Simulation summary

[ωB97M-V//ωB97X-D3(BJ)] gaseous Ta(NEtMe)2, name: bis(ethylmethylamido)tantalum: Ta 6s component of the MO emptied upon vertical ionization = 53 %, Ta 5d component of the MO emptied upon vertical ionization = 40 %, √⟨r²⟩ of the orbital emptied upon vertical ionization = 1.9 Å
[ωB97M-V//ωB97X-D3(BJ)] gaseous Ta(NH2), name: amidotantalum (remark: not a one-electron transition, so may not be a spectrum's first strong band): Ta 6s component of the MO emptied upon vertical ionization = 81 %, Ta 5d component of the MO emptied upon vertical ionization = 16 %, √⟨r²⟩ of the orbital emptied upon vertical ionization = 1.9 Å
[ωB97M-V//ωB97X-D3(BJ)] gaseous TaCl(OEt), name: chloro(ethoxo)tantalum (remark: a ground state's spin is unsure; spin-contaminated): Ta 6s component of the MO emptied upon vertical ionization = 58 %, Ta 5d component of the MO emptied upon vertical ionization = 40 %, √⟨r²⟩ of the orbital emptied upon vertical ionization = 1.7 Å